First-principles data

According to DFT-PBEsol, Si-III (uniaxial strain ε = +1.5% along [001]) (remark: doubtful: differences from other cells or methods may come from unequal k-meshes, smearings or other settings) has a lowest optical phonon frequency at Γ (imaginary shown as negative) of 149.7 cm-1. According to r2SCAN+D3(BJ), monoclinic ordered In0.75Ga0.25Te0.25Se0.5S0.25 (Cm) has an orientationally averaged effective hole mass (harmonic average) of 0.390 m_e, a highest phonon frequency at q = 0 for the cell used in the calculation of 278.2 cm-1 and an In4TeSe2S–Ga4TeSe2S mixing energy (Cm endmembers as reference) of 31.51 meV/atom. According to r2SCAN+rVV10, orthorhombic Ge1 Te1 (Cmcm) has an a of 3.943 Å, a b-axis lattice constant of 14.70 Å, a unit-cell parameter c of 4.252 Å, a mass per unit volume of 5.395 g/cc and a mean nearest-neighbor separation of 2.557 Å. In experiments on Ge1 Te1 (rhombohedral, low-temperature, R3m), the density is 6.29 g/cm³ (x-ray density). According to DFT-HSE06, LiYPdSn (F-43m) has a calculated E_g^dir of 1.066 eV. According to r2SCAN+SOC, rhombohedral Ga1 La4 Mg3 (R-3m) (uniaxial strain ε = +3% along [1-100]) has a cell volume per atom of 31 Å³/atom. According to optPBE-vdW, monoclinic ordered Zn0.2Hg0.8S0.2Se0.2Te0.6 (Cm) has a cell volume per atom of 32 Å³/atom. At the DFT-r2SCAN level, Au2SnGeBr6 (R-3) (remark: doubtful: the cell's symmetry or starting geometry may have kept it from a lower structure) shows a cell volume per atom of 31 Å³/atom. According to PET-OMat-S (machine-learned potential), hexagonal Ca1 Cu2 Pt3 (P6/mmm) has a lowest optical phonon frequency at Γ (imaginary shown as negative) of 54.64 cm-1. According to vdW-DF2, Li6SbO5I (F-43m) has a lowest optical phonon frequency at Γ (imaginary shown as negative) of 84.93 cm-1. At the PET-OMAD-S (machine-learned potential) level, cubic Ag1 Mg1 Pd1 Y1 (F-43m) shows a cell volume per atom of 19 Å³/atom. According to DFT-HSE06, rhombohedral Ge2 Hf2 Ni1 Pt1 (R3m) has an enthalpy of formation of -1.0 eV per atom. At the DFT-PBEsol level, Pt (+3% uniaxial deformation along [001], cell otherwise fixed) shows a resistivity ρ at 300 K of 9 μΩ cm. Experiment gives unstrained Pt (Fm-3m) a resistivity of 10.6 μΩ cm (wire).